First-principles data

TiCo₅Bi (#147) by r²SCAN → volume 14.4 Å³ per atom
MoBr2F2 (Cmce) by r2SCAN+U+rVV10 → largest altermagnetic splitting 0.28 eV, mean altermagnetic splitting 0.102 eV, lead of the best altermagnetic order over the best other 0.4 meV per magnetic atom
Ti₂Mn₃Ga (#194) by PBEsol → density 7.17 g/cm³, energy above competing phases 1 meV/atom, states at Fermi level 0.67 per eV per atom
MgZr₂O₅ (#62) by r2SCAN+rVV10 → density 5.15 g/cm³, cohesive energy 7.09 eV/atom